- polar orthorhombic (Pca21) HfO2 with Eu on 6.25% of the cation sites and compensating vacancies on 1.56% of the O sites, stress-free, one quasi-random Hf30Eu2O63 cell: DFT (LDA) (remark: not checked against measurements) Hill-averaged bulk modulus 226 GPa, G$_{VRH}$ 109 GPa
- reaction SiOC(CH3)(CHC(CH3)(O))* → acac* + Si* on Si-terminated IrSi(011) (axes b < a < c), acac: acetylacetonate: RPBE//rev-vdW-DF2 (remark: not checked against measurements) reaction energy with each species adsorbed separately 0.39 eV
- one Ga atom on free-standing graphene with a Stone-Wales defect: r2SCAN+rVV10 (remark: this method missed its lab check) E$_{sheet}$ + E$_{free}$ atom − E$_{sheet}$+atom at the most stable site 1.62 eV, ΔE$_{TS}$ for atom permeation, referenced to the gas-phase atom 3.43 eV, ΔE at the most stable site vs. bulk Ga 1.41 eV, E$_f$ of the penetration transition state (μ_Ga = bulk Ga) 6.46 eV, energy at the global minimum site vs. adatom on the pristine sheet -0.64 eV, E$_{TS}$ for penetration vs. adatom on the pristine sheet 4.42 eV
- fluorinated monoclinic HfO2(001), with 7.6 bridging F per nm², etch step HF(g) → F (on 1 Hf) + H (on 1 O) (HF splitting its H-F bond, starting over Hf and O), 1.06 nm² cell: ωB97M-V//r2SCAN+rVV10 (remark: not checked against measurements; the surface is metastable, as it has a lower form) reaction energy relative to the separated reactants -1.66 eV
- alpha-quartz SiO2 (space group P3221), C on O's site next to C on Si's site, charge 0, atom: Si with 3 O at 1.62 to 1.64 Å and 1 C at 1.88 Å, 1.3 Å from the defect: PBEsol ΔSCF on r2SCAN geometries (remark: such values missed their lab check; the frozen core may make Si's shifts 10 to 20% too large) Si 2p binding energy shift with respect to the pristine bulk -0.50 eV
- clean NiSi(010) surface (indexed in Pnma with b as the shortest axis), Si atom (in ClH2Si; bonded to 2 H and Cl, and to Si of the surface) of reacted SiH2Cl2 (split into ClH2Si (on Ni and Si) and Cl (on Si)), surface concentration Γ = 0.89 nm⁻²: r2SCAN on r2SCAN+rVV10 geometries (remark: the thin slab distorts; the surface is metastable, as it has a lower form; other products may be lower) Bader charge on Si in the ground state 1.75 e, Bader charge of Si with the core hole (hole charge included) 0.91 e, adsorbate Bader electron gain in the core-hole state (overstates charge transfer) 0.88
- wurtzite-structure AlN containing 16.7 at.% calcium and 16.7 at.% hafnium relative to total cations, zero pressure, single Al$_{32}$Ca$_8$Hf$_8$N$_{48}$ SQS realization, lowest switching path found with all atoms free to move independently, 48 f.u.: DFT (LDA) (remark: not checked against measurements) transition-state energy for polarization switching, relative to the initial polar state 41.3 meV per formula unit
- amorphous Si3N4 with 4.3 NH2 and 4.3 NH per nm², (cyclopentadienyl)tris(dimethylamido)hafnium adsorbed on a full inhibitor layer of 1,2,4-triazole (bound by triazole + NH2* → C2H2N3* + NH3; 3.4 per nm²), less one molecule per cell,, 1.16 nm² cell, gas at 10 Pa: transition-state theory on r2SCAN+rVV10 (remark: not checked against measurements; one patch of a glass that a learned potential made; the slab has a lower form; with estimated vibrations) log10 of the fractional coverage of physisorbed or chemisorbed intact molecules in equilibrium with the gas at 250 °C, not counting reactions -5.0
- substitutional Co on the Al site at the Σ3 (112)[1$\bar{1}$0] symmetric tilt grain boundary of CsCl-type NiAl, area per solute atom of 0.80 nm²: DFT-r2SCAN (remark: not checked against measurements; may not be fully relaxed) Rice-Wang change in cleavage work per impurity atom (negative when embrittling), impurity at its minimum-energy site on either cleaved surface 0.25 eV, ΔW$_{sep}$ per unit area with the solute on its preferred fracture surface, at the most stable site 0.05 J m⁻², free surface segregation energy E$_{seg}$ (bulk NiAl substitutional reference, solute in its lowest-energy site on either fracture surface, exothermic negative) -0.04 eV
- bare Si(100), with buckled dimers (p(2×2)), C atom (in C2H6ClSi; bonded to 3 H and Si; one of 2 alike) of reacted SiMe2Cl2 (split into C2H6ClSi (on Si) and Cl (on Si)), coverage 0.85 per nm²: HSE06 ΔSCF on r2SCAN+rVV10 geometries (remark: not checked against measurements; other products may be lower) core-level C 1s binding-energy shift (relative to C bonded to 3 H and Si in gaseous SiMe2Cl2) -1.28 eV
- Ti(0001) under 3% of biaxial tension: DFT-PBEsol E$_{vac}$ − E$_F$ 4.3 eV
- low-density a-InGaZnO$_4$ (ρ = 5.24 g/cm³), In atom (bonded to 6 O; 3.61 Å from the defect) at interstitial H (charge -1; as a hydroxyl; nearest metals Ga at 2.3 Å, Zn at 2.6 Å, Ga at 2.7 Å, Ga at 3.0 Å and In at 3.6 Å): DFT-r2SCAN (remark: not checked against measurements; a learned potential made the glass; metals trap two of the electrons, and in HSE06 such forms are almost never as stable as charge +1; without the cell's charged background, about 0.2 eV higher per unit of positive charge; with the core hole its sign may differ) initial-state contribution to the In 1s binding energy shift from the average over In atoms in the defect-free film 0.49 eV, ΔE$_B$(In 1s, initial state) with respect to the same site in the defect-free cell 0.45 eV